DFT results

* CdI₃Na in R3̄: HSE06 calculated direct band gap 3.410 eV